DFT results

## gallium monoarsenide, vacancy–O defect pair (V_Ga–O_As), charge -1, spin 1/2, about Cs symmetry, nucleus: As with 4 Ga at 2.45 to 2.47 Å, 4.16 Å from the atom with the most spin, mean of 2 alike, the lower in isotropic coupling's size of 2 such
PBEsol on HSE06 geometries results
remark: the isotropic part lacks core polarization; in a test radical the isotropic part was over 25% off the all-electron value
A_iso(⁷⁵As): 7.29 MHz
axial hyperfine interaction parameter b for ⁷⁵As (where A∥ = a + 2b): 8.12 MHz